Computed values

At the DFT-PBEsol level, Mg₂Y₃ (P4/mmm, tetragonal) (at 4.5 GPa) shows a D(E) averaged from about 0.2 eV below to about 0.2 eV above E_F of 1.174 states/eV per atom.

At the DFT (r2SCAN) level, SrMoS₄ (I4₁/amd, tetragonal) (+3% biaxial strain in the (001) plane) shows a calculated bandgap of 1.34 eV.